Computed values

- Si(100)-(2×1), with one OH and one H on each dimer, and every OH on the same side of the row, then modified (OH replaced by F: 0.8 per nm²), recoil ejection of SiF from the surface, kick along the outward normal to the group SiF as a whole, which has 3 Si-Si bonds to the surface and whose Si lies 2.11 Å below the highest atom, 1.18 nm² cell at 0 K, one trajectory after a recoil of 8.701 eV: r2SCAN molecular dynamics SiF displacement along the outward normal at t = 101.8 fs 3.53 angstrom, SiF displacement along the outward normal at t = 128.8 fs 4.02 angstrom